First-principles data

harmonic transition-state theory on optB88-vdW//rev-vdW-DF2 gives dissociation of adsorbed Ir(CH2CHCHCH2) into Ir* and CH2CHCHCH2* on Ir(111) (remark: the same calculation in rev-vdW-DF2 missed its lab check on barriers) a log10 of the forward rate constant in s⁻¹ at 200 °C of 0.0, a log10 of the forward rate constant in s⁻¹ at 300 °C of 2.0, a log10 of the forward rate constant in s⁻¹ at 400 °C of 3.3 and a log10 of the reverse rate constant in s⁻¹ at 300 °C, per site at unit coverages of 7.2. HSE06-D3(BJ)//r2SCAN+rVV10 gives the etch step (*Si)2(*SiH)Si(OH) + HBr(g) → (*Si)2(*SiH)SiBr + H2O(g) (HBr replacing OH) on Si(100)-(2×1), with one OH and one H on each dimer, and every OH on the same side of the row (1.18 nm² cell) (remark: not checked against measurements) an adsorption energy E_ads prior to reaction, with negative values for exothermic adsorption of -0.51 eV, an energy of reaction between the separated reactants and the separated products of -0.43 eV, a reaction energy with products still adsorbed, relative to the separated reactants of -0.77 eV and a desorption energy (E_des) of the gas-phase product of 0.34 eV. harmonic transition-state theory on optB88-vdW//rev-vdW-DF2 predicts that the reaction Ru(acac)2(CO)2* + H* → Ru(acac)(CO)2* + Hacac* on Ru(0001) (Hacac: acetylacetone (enol), acac: acetylacetonate) (remark: the same calculation in rev-vdW-DF2 missed its lab check on barriers; a lower path, on which other bonds change too, may exist; only an estimate, as no saddle converged) has a log10 of the forward rate constant in s⁻¹ at 200 °C, per site at unit coverages of 2.5, a log10 of the forward rate constant in s⁻¹ at 300 °C, per site at unit coverages of 4.6, a log10 of the forward rate constant in s⁻¹ at 400 °C, per site at unit coverages of 6.1 and a log10 of the reverse rate constant in s⁻¹ at 300 °C, per site at unit coverages of -2.0. HSE06 (relaxed in HSE06) gives a single N-for-O substitution in an amorphous InGaZnO4 model obtained by cooling at 3 K ps⁻¹ (original O-site coordination: Ga, Zn and In at 1.87, 2.06 and 2.12 Å, respectively) (remark: a learned potential made the glass; not checked against measurements, and a related check on crystals missed; one site in one model) a U_eff of -0.28 eV.